[r²SCAN ΔSCF on r²SCAN+rVV10 geometries] (0001) face of low quartz (α-SiO2), terminated by geminal silanols at 9.7 per nm², C atom (in C3H9Si; bonded to 3 H and Si; one of 3 alike) of the adsorbed product of the step O-H* + SiMe3(NMe2) → O-SiMe3* + HNMe2, surface coverage 0.70 nm⁻² (remark: its lab check passed, but had no case like this; the product may have lower forms): EB(C 1s) (adsorbate-free surface E_vac = 0, calibrated to one experimental line) = 289.63 eV
[r²SCAN ΔSCF on r²SCAN+rVV10 geometries] pristine Ru(0001), C atom (bonded to H and 2 C, and to 2 Ru of the surface; one of 2 alike) of intact adsorbed RuCp2, surface coverage 0.99 nm⁻² (remark: its lab check passed, but had no case like this; partly dissociated, with a bond stretched by over 18%; at best metastable, as a reacted form is lower): EB(C 1s) (EF = 0, calibrated to one experimental line) = 284.57 eV